DFT results

Lu₃MgZrN₅ [Cm] by r2SCAN → ΔH_f -1.86 eV per atom
WNF [P3] by r2SCAN → energy relative to competing phases 28 meV/atom
Li₃YMn₂Zr₂N₆(201̄) surface [Cm] by r2SCAN → surface energy σ 0.89 J/m^2
Co₃Cd₄Sn₃ [Im3̄m] by r2SCAN → cell volume per atom 19.4 Å^3/atom
Ni₃Ga₂As(001) surface [Pnma], non-spin-polarized by r2SCAN → vacuum work function 4.69 eV
Zr₂VSi [P4/n] by r2SCAN → site magnetic moment (max.) 1.93 μ_B, J_s 0.00 T, unsigned degree of spin polarisation at E_F 0.00 %, ferromagnetic stabilization energy relative to the lowest competing magnetic order -55 meV per magnetic atom
Nb₂OTe₂ [P1̄] by r²SCAN+rVV10 → cell volume per atom 22.6 Å^3/atom
full-Heusler Fe₂VGa(311) surface by r2SCAN → surface energy σ 2.53 J/m^2
CoTi₂WN₅ [P1] by r2SCAN → ΔH_f -0.95 eV per atom
Mn2Co3 [R-3m] by r2SCAN → shear modulus 102 GPa, modulus of elasticity in tension 252 GPa
Ti₂Co₂NiCuIn₂ [P4/nmm] by PBEsol → ΔH_f -0.28 eV per atom
Pb₂TiO₃ [I4mm] by r²SCAN+U+rVV10 → ΔH_f -2.11 eV per atom
Ba₃CaGeN₄ [Pnna] by r2SCAN → magnetic moment 0.00 μB per atom
Sc₃BSe₆ [P1] by r²SCAN+rVV10 → mass per unit volume 4.45 g cm⁻³, energy relative to competing phases 47 meV/atom, cohesive energy of the solid 5.00 eV per atom, Fermi-level density of states 0.07 per eV per atom
NiRuO₃(OH) [Pm] by r²SCAN+U → bulk elastic modulus 149 GPa
FeIr2B [P63/mmc], (10-12) surface by r2SCAN → vacuum work function 5.07 eV
LiYMn₃O₈ [Cm] by r²SCAN+U → ΔH_f -2.35 eV per atom
Zr₂NbN₃ [R3m] by the RPA on the bulk modulus (on r²SCAN's orbitals) → bulk modulus K calculated within the RPA 281 GPa
Ba5TeS4 [I4/m] by r²SCAN+rVV10 → cell volume per atom 34.8 Å^3/atom
YFeSiH [P4/nmm] by r2SCAN → cell volume per atom 14.1 Å^3/atom
NiIn2Te4 [P-3m1] by r2SCAN → bulk elastic modulus 20 GPa
Ir₃O₅ [P2₁/c] by r2SCAN → magnetic moment 0.00 μB per atom
NaAgFe₂S₄ [Pc] by r2SCAN → modulus of elasticity in tension 35 GPa
MgPtP₂ [P3̄m1] by r²SCAN+rVV10 → mass per unit volume 6.88 g cm⁻³, cohesive energy of the solid 4.31 eV per atom, Fermi-level density of states 0.279 per eV per atom